Q: What does GGA-PBEsol give for YTiC in P4/nmm (remark: without LO-TO splitting)?
A: The highest phonon wavenumber at q = 0 (without LO–TO splitting) is 676 1/cm.